DFT results

Q: What does r2SCAN+rVV10 give for C8H3Cl3N2O2 in P-1?
A: The N 2p electron count per atom (filled states) is 3.8, the DOS-weighted average of E − E_VBM over occupied N 2p states is -4.34 eV, the Cl 3p electron count per atom (filled states) is 5.0 and the DOS-weighted average of E − E_VBM over occupied Cl 3p states is -3.31 eV.

Q: What does r2SCAN+rVV10 give for Ba4AgTe3 in Pmmm?
A: The Ag 4d electron count per atom (filled states) is 9.9, the Ag 4d-band center vs. EF (occupied states) is -5.25 eV, the Ba 5p electron count per atom (filled states) is 6.0, the Ba 5p-band center vs. EF (occupied states) is -14.65 eV, the Te 5s electron count per atom (filled states) is 1.9 and the Te 5s-band center vs. EF (occupied states) is -11.42 eV.

Q: What does r2SCAN+rVV10 give for C10H8CdN2O2S2 in P21/c?
A: The N 2p electron count per atom (filled states) is 2.2, the DOS-weighted average of E − E_VBM over occupied N 2p states is -7.11 eV, the H 1s electron count per atom (filled states) is 0.6, the DOS-weighted average of E − E_VBM over occupied H 1s states is -6.66 eV, the Cd 4d electron count per atom (filled states) is 10 and the DOS-weighted average of E − E_VBM over occupied Cd 4d states is -7.60 eV.

Task: estimate the r2SCAN result for SmEuCuS3 in Pnma.
Answer: S 3p electron count per atom (filled states) 4.7 and DOS-weighted average of E − E_VBM over occupied S 3p states -4.16 eV

Q: What does r2SCAN give for La1 Si3 Y1 in Cmcm?
A: The Si 3p electron count per atom (filled states) is 2.8 and the Si 3p-band center vs. EF (occupied states) is -3.63 eV.

Task: estimate the r2SCAN result for O6 Re1 Sr2 Tm1 in Fm-3m.
Answer: Tm 5d electron count per atom (filled states) 1.4, Tm 5d-band center vs. EF (occupied states) -5.21 eV, Re 5d electron count per atom (filled states) 4.3, Re 5d-band center vs. EF (occupied states) -5.25 eV, O 2p electron count per atom (filled states) 5.0 and O 2p-band center vs. EF (occupied states) -4.67 eV

Q: What does r2SCAN+rVV10 give for C12H9ClN2O4 in P-1?
A: The N 2p electron count per atom (filled states) is 3.5, the DOS-weighted average of E − E_VBM over occupied N 2p states is -5.13 eV, the Cl 3p electron count per atom (filled states) is 1.4 and the DOS-weighted average of E − E_VBM over occupied Cl 3p states is -7.56 eV.

Task: estimate the r2SCAN result for Mn3 P4 Ru3 Zn1 in P-6m2.
Answer: P 3p electron count per atom (filled states) 3.7 and P 3p-band center vs. EF (occupied states) -5.19 eV

Q: What does r2SCAN give for K2Cm2Ti3O10 in I4/mmm?
A: The Ti 3d electron count per atom (filled states) is 2.0, the DOS-weighted average of E − E_VBM over occupied Ti 3d states is -3.40 eV, the O 2p electron count per atom (filled states) is 4.9 and the DOS-weighted average of E − E_VBM over occupied O 2p states is -2.46 eV.

Q: What does r2SCAN give for Pd1 Sn8 Sr2 in P4/mmm?
A: The Pd 4d electron count per atom (filled states) is 9.3, the Pd 4d-band center vs. EF (occupied states) is -3.76 eV, the Sn 5s electron count per atom (filled states) is 1.7, the Sn 5s-band center vs. EF (occupied states) is -7.01 eV, the Sn 5p electron count per atom (filled states) is 2.6 and the Sn 5p-band center vs. EF (occupied states) is -2.88 eV.

Q: What does r2SCAN give for Al1 Ga4 In1 in C2/m?
A: The Ga 4p electron count per atom (filled states) is 2.0, the Ga 4p-band center vs. EF (occupied states) is -3.78 eV, the Al 3p electron count per atom (filled states) is 1.8 and the Al 3p-band center vs. EF (occupied states) is -4.54 eV.

Q: What does r2SCAN give for Au1 Gd2 in Pnma?
A: The Gd 5d electron count per atom (filled states) is 2.2, the Gd 5d-band center vs. EF (occupied states) is -1.72 eV, the Gd 4f electron count per atom (filled states) is 7.0, the Gd 4f-band center vs. EF (occupied states) is -5.68 eV, the Au 5d electron count per atom (filled states) is 9.5 and the Au 5d-band center vs. EF (occupied states) is -5.04 eV.

Task: estimate the r2SCAN+rVV10 result for La2CoNi in R3m.
Answer: Ni 3d electron count per atom (filled states) 8.8 and Ni 3d-band center vs. EF (occupied states) -2.16 eV

Q: What does r2SCAN give for Hf2 N1 Ti1 in Immm?
A: The Hf 5d electron count per atom (filled states) is 2.9, the Hf 5d-band center vs. EF (occupied states) is -1.95 eV, the Ti 3d electron count per atom (filled states) is 2.7, the Ti 3d-band center vs. EF (occupied states) is -1.85 eV, the N 2p electron count per atom (filled states) is 4.1 and the N 2p-band center vs. EF (occupied states) is -5.55 eV.

Q: What does r2SCAN+U+rVV10 give for Cu1 H12 N4 O8 Re2 in P-1?
A: The N 2p electron count per atom (filled states) is 4.3, the DOS-weighted average of E − E_VBM over occupied N 2p states is -5.62 eV, the H 1s electron count per atom (filled states) is 0.4 and the DOS-weighted average of E − E_VBM over occupied H 1s states is -6.94 eV.

Q: What does r2SCAN give for Sr2Au2Zn3 in C2/m?
A: The Au 5d electron count per atom (filled states) is 9.8, the Au 5d-band center vs. EF (occupied states) is -5.04 eV, the Zn 3d electron count per atom (filled states) is 10 and the Zn 3d-band center vs. EF (occupied states) is -7.53 eV.